Calculated properties

| Crystal | Space group | Case | Theory | Result |
|---|---|---|---|---|
| La₄GeAsTe₂ | P2/m | (010) in-plane biaxial strain of -1% | r2SCAN meta-GGA | volume 32.0 Å³/atom |
| Rb₃NiH₆ | Fm3̄m | - | DFT-LDA | bulk modulus 25 GPa |